First-principles data

crystal	symmetry	system	functional	remark	result
Hf₅SiN₈	R3̄m	at 10 GPa	GGA-PBEsol	doubtful	hole effective mass (harmonic mean over directions) 0.585 m_0
KBrF₄	I4/mcm	-	HSE06@PBE	-	computed lowest direct bandgap 5.052 eV